formula  system  theory  remark  result
Br in place of one Ti atom in the top plane of the Si/Ti-terminated C54-TiSi2(131) surface  axes a < b < c, Br relaxes off the site  RPBE on rescaled rev-vdW-DF2 geometries  the same calculation in rev-vdW-DF2 missed its lab check on pure metals; metastable, as the impurity lies lower away from the site  reaction energy for substituting Br for Ti, consuming HBr(g) and yielding ½ H$_{2}$(g) and Ti(s) 0.74 eV
Mg in place of one Ni atom 5.2 Å below the ferromagnetic Ni(100) surface  -  rev-vdW-DF2  this method missed its lab check on pure metals  substitution energy of Mg for Ni relative to solid Mg and ferromagnetic bulk Ni -0.19 eV